Computed values

Q: What does HSE06 give for NaBi5Ta4O18 in Cm?
A: The total magnetic moment per atom is 0.00 Bohr magnetons per atom.

Q: What does r2SCAN give for FePd4 in P4/mmm?
A: The total magnetic moment per atom is 0.94 Bohr magnetons per atom.

Q: What does r2SCAN give for Cu3SiS4 in I-42m?
A: The total magnetic moment per atom is 0.00 Bohr magnetons per atom.

Task: estimate the r2SCAN result for Ni4Ta2O9 in Pbcn.
Answer: total magnetic moment per atom 0.00 Bohr magnetons per atom

Q: What does r2SCAN give for Sc2BiTe in R-3m?
A: The total magnetic moment per atom is 0.00 Bohr magnetons per atom.

Task: estimate the r2SCAN result for N6S5 in C2/c.
Answer: total magnetic moment per atom 0.00 Bohr magnetons per atom

Q: What does r2SCAN+rVV10 give for Pd3Au4 in Immm?
A: The total magnetic moment per atom is 0.00 Bohr magnetons per atom.

Task: estimate the r2SCAN+rVV10 result for RbSb2Se4 in P-1.
Answer: total magnetic moment per atom 0.00 Bohr magnetons per atom

Q: What does r2SCAN give for SmNiGa2 in Cmmm (remark: 4f moments left out)?
A: The total magnetic moment per atom is 0.00 Bohr magnetons per atom.

Task: estimate the r2SCAN result for Gd3AuO6 in P-1 (remark: the magnetic order is undecided).
Answer: total magnetic moment per atom 0.70 Bohr magnetons per atom

Q: What does r2SCAN give for Zr2Co2Zn in Immm?
A: The total magnetic moment per atom is 0.00 Bohr magnetons per atom.

Task: estimate the r2SCAN result for Sc3ZrO6 in P2_1/m.
Answer: total magnetic moment per atom 0.00 Bohr magnetons per atom

Task: estimate the r2SCAN result for Fe11Co5 in P4/mmm.
Answer: total magnetic moment per atom 2.42 Bohr magnetons per atom

Q: What does HSE06 give for YAG (Y3Al5O12) in Ia-3d?
A: The total magnetic moment per atom is 0.00 Bohr magnetons per atom.

Task: estimate the rev-vdW-DF2 result for TaS5 in Cmcm.
Answer: total magnetic moment per atom 0.00 Bohr magnetons per atom

Q: What does r2SCAN give for CeCoAl in C2/m?
A: The total magnetic moment per atom is 0.00 Bohr magnetons per atom.

Q: What does r2SCAN+U give for Mn2O3 in Pbca?
A: The total magnetic moment per atom is 1.60 Bohr magnetons per atom.

Task: estimate the r2SCAN+rVV10 result for ZnTe in P6_222.
Answer: total magnetic moment per atom 0.00 Bohr magnetons per atom

Task: estimate the r2SCAN result for Hf5B6 in Cmmm.
Answer: total magnetic moment per atom 0.00 Bohr magnetons per atom

Task: estimate the r2SCAN result for Th2Se3 in Pnma (remark: the magnetic order is undecided).
Answer: total magnetic moment per atom 0.05 Bohr magnetons per atom

Task: estimate the r2SCAN result for HfNi3Ge2 in C2/m (remark: the magnetic order is undecided).
Answer: total magnetic moment per atom 0.00 Bohr magnetons per atom

Task: estimate the r2SCAN result for Gd3ScO in Pm-3m.
Answer: total magnetic moment per atom 0.00 Bohr magnetons per atom

Q: What does HSE06 give for Ba3Al3N5 in P-1?
A: The total magnetic moment per atom is 0.00 Bohr magnetons per atom.

Task: estimate the r2SCAN result for ScMn2 in Cmcm.
Answer: total magnetic moment per atom 0.02 Bohr magnetons per atom

Q: What does r2SCAN give for D023 MnPd3 in I4/mmm?
A: The total magnetic moment per atom is 0.00 Bohr magnetons per atom.

Task: estimate the HSE06 result for Cd2BeO3 in Cmc2_1.
Answer: total magnetic moment per atom 0.00 Bohr magnetons per atom

Task: estimate the r2SCAN+rVV10 result for 1T-CrSe2.
Answer: total magnetic moment per atom 0.77 Bohr magnetons per atom

Q: What does r2SCAN+rVV10 give for Cu2MgSiTe4 in I-4?
A: The total magnetic moment per atom is 0.00 Bohr magnetons per atom.

Q: What does r2SCAN+rVV10 give for Cs4SeBr2 in I4_1/amd?
A: The total magnetic moment per atom is 0.00 Bohr magnetons per atom.

Task: estimate the r2SCAN+rVV10 result for Ge3Se4 in P2_12_12_1.
Answer: total magnetic moment per atom 0.00 Bohr magnetons per atom

Task: estimate the r2SCAN result for In4Sn3O12 in P-1.
Answer: total magnetic moment per atom 0.00 Bohr magnetons per atom

Task: estimate the r2SCAN result for PrTh4N5 in I4/m (remark: 4f moments left out).
Answer: total magnetic moment per atom 0.00 Bohr magnetons per atom